r2SCAN meta-GGA gives rhombohedral K4ZnAsP [R3m] (remark: doubtful) a hole effective mass (harmonic mean over directions) of 2.435 m₀.
DFT (PBEsol) gives rhombohedral Ga7AsP3Sb3 [R3] a hole effective mass (harmonic mean over directions) of 0.068 m₀.
r2SCAN+rVV10 gives trigonal Mg2Zn2Cd2SSe5 [P3m1] a hole effective mass (harmonic mean over directions) of 0.475 m₀ and an E_mix (ref. Mg2Zn4SSe5 and Mg2Cd4SSe5, both P3m1) of 20.12 meV/atom.
DFT (PBEsol) gives rhombohedral Hg2Zn3S4Se [R3m] (remark: doubtful: the gap is so narrow that the bands may be inverted) a hole effective mass (harmonic mean over directions) of 0.169 m₀.
DFT (PBEsol) predicts that orthorhombic SrCaTiSnO6 [Pmmm] has a hole effective mass (harmonic mean over directions) of 1.101 m₀ and a maximum zone-centre phonon frequency ω_max of the modelled cell of 819.7 cm-1.
DFT-LDA gives an atomically thin sheet of 2H-SnS2 (2 ML) (remark: doubtful: differences from other cells or methods may come from unequal k-meshes, smearings or other settings) a hole effective mass (harmonic mean over directions) of 0.415 m₀.
WC predicts that monoclinic Ga2Al2GeO8 [C2/m] has a hole effective mass (harmonic mean over directions) of 2.857 m₀.
r2SCAN+D3(BJ) gives an atomically thin sheet of rhombohedral Sb2S3 [R-3m] (3 ML) a hole effective mass (harmonic mean over directions) of 2.973 m₀.
GLLB-SC predicts that a sheet of CuI [P4/nmm] (3 layers) has a hole effective mass (harmonic mean over directions) of 0.497 m₀.
DFT (PBEsol) gives cubic Sr4TeS3 [Pm-3m] a hole effective mass (harmonic mean over directions) of 0.408 m₀, a Voigt–Reuss–Hill shear modulus of 30.00 GPa, a Hill Young's modulus EH of 74.11 GPa, a maximum zone-centre phonon frequency ω_max of the modelled cell of 194.4 cm-1, an E_mix (ref. SrTe and SrS, both Fm-3m) of 84.40 meV/atom and a Poisson's ratio (Voigt–Reuss–Hill average) of 0.235.
DFT-LDA gives an atomically thin sheet of rhombohedral BiSbSeTe2 [R3m] (1-layer) a hole effective mass (harmonic mean over directions) of 0.486 m₀.
DFT-LDA gives tetragonal CaZrO3 (calcium zirconium oxide) [I4/mcm] (remark: doubtful) a hole effective mass (harmonic mean over directions) of 0.818 m₀.
DFT (PBE) gives ZrGeSi4O12 [C222] (remark: doubtful) a hole effective mass (harmonic mean over directions) of 2.477 m₀.
DFT (PBEsol) predicts that monoclinic YInSc3N5 (yttrium indium scandium nitride) [Cm] has a hole effective mass (harmonic mean over directions) of 0.533 m₀ and an E_mix (ref. Y2Sc3N5 and In2Sc3N5, both C2/m) of -3.073 meV/atom.
DFT (PBEsol) gives trigonal SnGeTi2O8 [P3] (remark: doubtful) a hole effective mass (harmonic mean over directions) of 3.390 m₀.
DFT (PBEsol) predicts that orthorhombic Na2AlGaF8 (sodium aluminum gallium fluoride) [Amm2] (remark: doubtful) has a hole effective mass (harmonic mean over directions) of 3.064 m₀.
DFT (PBEsol) predicts that monoclinic Bi8O8TeSe3 [C2/m] (remark: doubtful: the gap is so narrow that the bands may be inverted) has a hole effective mass (harmonic mean over directions) of 0.426 m₀.
r2SCAN meta-GGA gives rhombohedral Cs4HfZrBr12 (cesium hafnium zirconium bromide) [R-3m] (remark: doubtful) a hole effective mass (harmonic mean over directions) of 1.268 m₀.
DFT (PBE) predicts that orthorhombic La2HfTiO7 (lanthanum hafnium titanium oxide) [Imma] (remark: doubtful) has a hole effective mass (harmonic mean over directions) of 0.682 m₀.
DFT (PBEsol) gives Cd2GeSiO6 [P21/c] a hole effective mass (harmonic mean over directions) of 1.541 m₀.
LAK gives rhombohedral NaLiTaNbO6 [R3] a hole effective mass (harmonic mean over directions) of 2.586 m₀.
PBE+D4 predicts that triclinic Al5In3Ga4As12 (aluminum indium gallium arsenide) [P1] has a hole effective mass (harmonic mean over directions) of 0.123 m₀.
PBEsol+D3 gives trigonal Ga2AlPAs2 [P3m1] a hole effective mass (harmonic mean over directions) of 0.150 m₀.
r2SCAN meta-GGA gives orthorhombic ZnCd3S3Se [Amm2] a hole effective mass (harmonic mean over directions) of 0.335 m₀, a Voigt–Reuss–Hill shear modulus of 19.39 GPa, a Hill Young's modulus EH of 52.62 GPa, a maximum zone-centre phonon frequency ω_max of the modelled cell of 301.0 cm-1, an E_mix (ref. Zn4S3Se and Cd4S3Se, both Amm2) of 7.434 meV/atom and a Poisson's ratio (Voigt–Reuss–Hill average) of 0.357.
optB88-vdW predicts that tetragonal HfZrO4 (hafnium zirconium oxide) [I41/a] (remark: doubtful) has a hole effective mass (harmonic mean over directions) of 1.565 m₀.
DFT-LDA gives an atomically thin sheet of monoclinic In4TeSeS2 [Pm] (1-layer) a hole effective mass (harmonic mean over directions) of 0.230 m₀.
DFT-LDA gives an atomically thin sheet of 2H-PbI2 [P-3m1] (2 ML) a hole effective mass (harmonic mean over directions) of 1.868 m₀.
DFT (PBEsol) gives cubic Ta4Fe4Bi3Sb (tantalum iron bismuth antimonide) [P-43m] a hole effective mass (harmonic mean over directions) of 0.919 m₀ and an E_mix (ref. TaFeSb and TaFeBi, both F-43m) of 3.613 meV/atom.
DFT (PBE) gives trigonal HfSSe [P3m1] a hole effective mass (harmonic mean over directions) of 0.286 m₀.
DFT-LDA predicts that an atomically thin sheet of 2H-WTe2 [P63/mmc] (3 ML) has a hole effective mass (harmonic mean over directions) of 0.419 m₀.
r2SCAN meta-GGA predicts that Pb6Te2SSe3 [Cm] has a hole effective mass (harmonic mean over directions) of 0.392 m₀ and an E_mix (ref. Pb2SSe and Pb2TeSe, both Cm) of 9.642 meV/atom.
r2SCAN meta-GGA predicts that Na6S5O [P31m] has a hole effective mass (harmonic mean over directions) of 2.903 m₀.